First-principles data

Experiment gives NiMn (L1_0, P4/mmm) a Debye temperature of 422 K (calorimetric, low-temperature specific heat). PBEsol gives tetragonal NiMn in P4/mmm a transverse speed of sound in a polycrystal of 3.538 km/s and an elastic Debye temperature of 526.8 K.
r2SCAN predicts that orthorhombic PbSnS3 in Cmcm has a transverse speed of sound in a polycrystal of 2.079 km/s and an elastic Debye temperature of 239.2 K.
PET-MAD-S 1.6 (machine-learned potential) gives orthorhombic ordered PbS0.25Se0.5Te0.25 in Cccm a transverse speed of sound in a polycrystal of 1.668 km/s and an elastic Debye temperature of 177.8 K.
PBEsol gives trigonal CoRhAl in P3m1 a transverse speed of sound in a polycrystal of 3.470 km/s and an elastic Debye temperature of 489.7 K.